First-principles data

formula, space group, system, functional, N_broken/N_bulk for bonds no longer than 2.93 Å in the ideal cut [%], "proportion of under-coordinated atoms in the unrelaxed, as-cut geometry [%]"
cubic CoAl, #221, "unsupported nanowire of diameter 2.11 nm with its axis along [100], made, 88 atoms/cell, cell formula Al₄₄Co₄₄", PBEsol, 11, 41